At the r²SCAN level, hexagonal LiLuPb (P6$_3$mc, #186) shows a bulk modulus of 56 GPa.
According to r²SCAN, tetragonal CaCu$_2$Si$_2$ (I4/mmm, #139) has a bulk modulus of 101 GPa. As measured, CaCu2Si2 (I4/mmm) has a bulk modulus of 93 GPa.
At the HSE level, Ba2TiPoO6 (Pmmn) shows a calculated least direct gap of 3.67 eV, a density of 6.98 g/cm³ and an energy above competing phases of 36 meV/atom.
According to r²SCAN, ScTiN2 (Fd-3m) has a volume of 10 Å³/atom.